Simulation summary

According to transition-state theory on rev-vdW-DF2//r²SCAN+rVV10, the reaction PH3(g) + Cl* → PH2* + HCl(g) (exchange with a surface group; the two bonds swap partners) at a surface Si atom on Cl-covered Si(110) (1.25 nm² cell) (remark: not checked against measurements; includes the strain of a crowded layer) has a log10 of the rate of crossing the barrier in s⁻¹ (from the gas at 1 Torr, per free site, 400 °C) of -21.0, a log10 of the rate of crossing the barrier in s⁻¹ (from the gas at 1 Torr, per free site, 600 °C) of -15.8, a log10 of the rate of crossing the barrier in s⁻¹ (from the gas at 1 Torr, per free site, 800 °C) of -12.5 and a log10 of the rate of crossing the barrier in s⁻¹ (from the gas at 1 Torr, per free site, 1000 °C) of -10.2.
At the r²SCAN+rVV10 level, the band of the scissor of NH2 bonded to Al (2 modes per cell) at the reacting site before the step N-H* + SiMe3(NMe2) → N-SiMe3* + HNMe2 on (10$\bar{1}$0) surface of AlN with one NH$_2$ group bonded to each outermost aluminum and one hydrogen atom to each outermost nitrogen (0.9 nm² cell) shows a harmonic wavenumber of the band's lowest mode of 1564 cm-1 and a harmonic wavenumber of the band's highest mode of 1581 cm-1.
At the r2SCAN meta-GGA level, SnO$_2$ (space group P42/mnm) with 1.56% of the O atoms replaced by Cl (8.6×10²⁰ cm⁻³) (periodic array of neutral dopants, at the undoped r2SCAN lattice, site symmetry mm2, no spin-orbit coupling) (remark: not checked against measurements) shows a theoretical band gap of the undoped host of 1.787 eV.
According to optB88-vdW//rev-vdW-DF2, splitting of CHCHCHCHCH* into co-products CHCHCH* and C$_2$H$_2$* on the (111) face of copper (remark: the same calculation in rev-vdW-DF2 missed its lab check) has an activation barrier from the adsorbed reactant of 1.39 eV.